At the DFT-PBEsol level, a boron substitutional on carbon in C2SiTi3 MAX phase (1 in 16) shows a mean density of states in a window of roughly ±0.4 eV centred on EF of 0.292 states/eV per atom.
According to DFT (r2SCAN), Ta substituting for Hf in Hf3Zr3RhSb2 (P31m) (1 in 9) has a mean density of states in a window of roughly ±0.4 eV centred on EF of 0.656 states/eV per atom.
At the hybrid DFT (HSE06) level, the AgCu3Ru2(010) surface (Amm2) (7.5 Å film) shows a calculated bandgap energy of 0.00 eV.
According to SG4, GeNb3Si2Ti3 (P-62m) has a mean density of states in a window of roughly ±0.2 eV centred on EF of 0.821 states/eV per atom.
According to DFT (r2SCAN), the rock-salt stannous telluride(11-20) surface (Fm-3m) (13.3 Å film) (remark: doubtful: it includes the strain energy of another functional's geometry) has a specific surface energy of 0.23 J/m2.
At the MS2 level, a beryllium substitutional on aluminum (site 1 of 2) in D022 tantalum trialuminide (16.7% Be) shows a mean density of states in a window of roughly ±0.4 eV centred on EF of 0.273 states/eV per atom.
At the MS-PBEl level, a zinc substitutional on gallium in CuGa2LaPt4 (R-3m) (1 in 8) shows a mean density of states in a window of roughly ±0.4 eV centred on EF of 0.426 states/eV per atom.
According to DFT-PBEsol, GaIr2Ta (I4/mmm) has a V/N of 14.8 Å3/atom.